Simulation summary

| crystal | space group | case | method | remark | formation energy per atom [eV atom⁻¹] | measured |
|---|---|---|---|---|---|---|
| Tl6SI4 | P4/mnc | - | BLYP | it relaxed far from the starting structure | -0.69 | formation enthalpy -595.1 kJ/mol, or -0.5607 eV/atom (298 K, EMF) |
| Ba4Ru3O10 | Cmce | - | PBE+D3 | - | -1.99 | - |
| LaB4 | P4/mbm | - | SCAN | - | -0.60 | - |
| type-II clathrate Na3Si17 | - | - | AM05 | - | -0.02 | - |
| hexagonal Sc3In | - | - | MS2 | - | -0.32 | - |
| portlandite Ca(OH)2 | - | geometry from r2SCAN plus rVV10 nonlocal correlation | RPA | - | -2.02 | formation enthalpy -986.09 kJ/mol (single crystal, 298.15 K, solution calorimetry) |
| 1T-ZrS2 | P-3m1 | - | rev-vdW-DF2 | - | -1.64 | formation enthalpy -135.3 kcal/mol (298 K) |
| Cd4As2Br3 | Pa-3 | - | PBE0 | - | -0.62 | - |
| AgAlTe2 | I-42d | - | PBEsol | - | -0.29 | - |
| inverse Heusler Fe2CoGa | - | single point on the r2SCAN geometry | RPA | from ferromagnetic hcp Co | -0.20 | - |
| Cs2Ag2TiS4 | P42/mcm | - | PBE0 | - | -1.16 | - |
| ScSI | Pmmn | - | vdW-DF2 | - | -1.76 | - |